| Compound | Space group | Case | Method | Remark | Effective mass of electrons [m_e] |
|---|---|---|---|---|---|
| BN | Fmm2, orthorhombic | - | non-SCC DFTB+LJ (tight binding) | - | 0.73 |
| W3S4Se2 | Cm | sheet, 1 layer | rev-vdW-DF2 | doubtful | 0.34 |
| Nb2ScLaO8 | I-4, tetragonal | - | PBE | doubtful | 2.00 |
| Sn4KCsCl10 | I422, tetragonal | - | r²SCAN | doubtful | 0.51 |
| Al2Ga4InYN8 | Cm, monoclinic | - | BLYP | - | 0.19 |
| B2O3 | R-3c, rhombohedral | nanosheet, 1 layer thick | rev-vdW-DF2 | - | 0.65 |
| InAgRb2Br3Cl3 | Fmm2, orthorhombic | - | PBEsol | - | 0.20 |
| ordered MoS1.5Se0.5 | P21/m, monoclinic | nanosheet, N = 2 layers | r²SCAN+rVV10 | - | 0.50 |